At the DFT (LDA) level, a neutral aluminum vacancy (site 1 of 2) in monoclinic In5GaAl2As8 in Pm, No. 6 (32-atom cell) (remark: doubtful: the moment doesn't fit the electron count, so bands are partly filled on this k-mesh) shows a total spin magnetic moment of the cell of 0.551 Bohr magnetons and a largest local spin magnetic moment μ_spin of 0.167 Bohr magnetons. At the DFT (r2SCAN) level, a neutral phosphorus self-interstitial in monoclinic Ga4Al4N7P in Cm, No. 8 (32-atom cell) (remark: doubtful) shows a total spin magnetic moment of the cell of 0.500 Bohr magnetons and a largest local spin magnetic moment μ_spin of 0.093 Bohr magnetons. According to DFT (LDA), a neutral aluminum vacancy (next to 1 As and 3 P) in trigonal GaAl3P2As2 in P3m1, No. 156 (32-atom cell) (remark: doubtful: the moment doesn't fit the electron count, so bands are partly filled on this k-mesh) has a total spin magnetic moment of the cell of 0.644 Bohr magnetons and a largest local spin magnetic moment μ_spin of 0.162 Bohr magnetons. At the vdW-DF2 level, a chlorine-for-tellurium substitution (next to 3 As and 3 Sn) in trigonal Sn2As2Te5 in P-3m1, No. 164 (1 in 20) (remark: doubtful) shows a total spin magnetic moment of the cell of 0.009 Bohr magnetons and a largest local spin magnetic moment μ_spin of 0.001 Bohr magnetons.